First-principles data

fluorinated monoclinic HfO2(-111), with 18.3 F per nm², surface F atom (bonded to Hf; 0.4 Å below the adsorbate-free surface's top heavy atom; one of 2 alike) beside intact adsorbed benzotriazole, coverage 0.76 per nm² / r²SCAN on r²SCAN+rVV10 geometries (remark: the surface is metastable, as it has a lower form; a bond of the surface opens) / initial-state Bader charge of F (no core hole): -0.67 e / Bader charge on core-ionised F, counting the hole's positive charge: 0.05 e / spread of the F 1s initial-state shifts across like atoms (highest minus lowest): 0.23 eV
cubic Sc2O3 (Ia-3), F on O's site next to a vacancy of O, charge -1, atom: F with 4 Sc at 2.14 to 2.55 Å and 4 O at 2.67 to 2.76 Å, part of the defect / DFT-r2SCAN (remark: leaves out electrons in basins with no nucleus) / ground-state partial charge on fluorine from Bader analysis: -0.84 e